## VTiS₂Se₂ (#156), Cl_S center (next to 3 Ti), 25% Cl
PBE+D2 results
density of states within about 0.4 eV of the Fermi level: 0.415 states/eV per atom
spin polarisation near the Fermi level: -5.10 %
net spin moment of the cell: 2.562 μB
largest spin moment on one atom: 0.793 μB